Within r²SCAN, the (11-20) facet of CoPtNi2Si5 (space group P3m1) (3.7-Å-thick slab) is found to have a WF of 4.5 eV.
Within GGA-PBEsol, the (11-20) facet of PdPt2NiGe2 (space group P3m1) (4.0-Å-thick slab) is found to have a WF of 4.9 eV.
The (100) facet of MnAg3S4 (space group I-42m) (11.2-Å-thick slab) was studied in r²SCAN, where its WF equals 5.8 eV.
The (001) facet of Ti5In6 (space group Immm) (19.8-Å-thick slab) was studied in OFR2, where its WF equals 3.9 eV.
Within HSE, a slab model of the (110) surface of HfPtNiIn (thickness: approx. 9 Å) is found to have a WF of 4.2 eV.
The (100) surface of Ba2Cu3O5 (space group Cmmm) (4.0 Å film) was studied in r²SCAN, where its WF equals 3.9 eV.
The (001) facet of WIr8 (space group I4/mmm) (5.8-Å-thick slab) was studied in r²SCAN, where its WF equals 5.3 eV.
A nanosheet of WSnS4 (space group C2/m) (layer count 4) was studied in SCAN+rVV10, where its WF equals 6.1 eV.